First-principles data

Calculations on CaTaNO2 (Imma, #74) with GGA-PBEsol yield a CBM effective mass of 0.30 m_0.
Calculations on RbTe (Pbam) (+0.8% uniaxial strain along [100]) with GGA-PBEsol (remark: doubtful) yield a CBM effective mass of 0.75 m_0.
With r²SCAN, we obtain for BaZrSn<sub>2</sub>O<sub>7</sub> (C2, #5) a CBM effective mass of 0.46 m_0.
Calculations on Y<sub>6</sub>IrO<sub>12</sub> (R-3, #148) (under uniaxial strain of +4.5% in the [0001] direction, other dimensions fixed) with r²SCAN (remark: doubtful) yield a CBM effective mass of 2.31 m_0.
With TASK, we obtain for AlB4N5 (I-4) (+3% uniaxial strain along [001]) a CBM effective mass of 0.39 m_0.
With rev-vdW-DF2, we obtain for Zr<sub>2</sub>PtS<sub>6</sub> (P-3m1, #164) a CBM effective mass of 0.57 m_0.
Calculations on WMoTe4 (Amm2) with LDA yield a CBM effective mass of 0.46 m_0.
With HSE06+D3, we obtain for SnO (Cmce) (at 6 GPa) a CBM effective mass of 0.24 m_0.